DFT results

r2SCAN+U gives francium cobalt oxide (Fr₂CoO₃) (Cmcm, No. 63) a valence-band separation Ev1 − Ev2 within the VBM spin channel of 0.00 eV. DFT (r2SCAN) predicts that the V-W-Mn compound V₂WMn (F4̄3m, No. 216) has an interband ε2 at 3 eV of 22 and an interband ε2 at 5 eV of 17. r2SCAN+rVV10 predicts that rubidium thorium plutonium sulfide (Rb₃ThPu₂S₆) (C2/m, No. 12) has an average Bader volume of Rb of 27.9 Å^3, an average Bader volume of Th of 21.4 Å^3, an average Bader volume of Pu of 21.9 Å^3 and an average Bader volume of S of 32.8 Å^3. DFT (r2SCAN) predicts that Au1 Ge1 Se1 (Pca2₁, No. 29) has a wavelength of the reflectance dip of 470 nm and a R_min at the reflectivity dip of 47 %.